Simulation summary

formula, symmetry, method, remark, mixing energy relative to Sb3O7F and Nb3O7F in the Cmmm structure [meV per atom]
NbSb2O7F, Cmmm, r²SCAN, doubtful: it includes the strain energy of another functional's geometry, 72.61